formula & symmetry & theory & distance to the next valence band [eV] \\
\hline
Dy1 Li1 S4 Zr1 & Imma & DFT-r2SCAN & 0.04 \\
Mg2 P2 Sr1 & P-3m1 & DFT-r2SCAN & 0.00 \\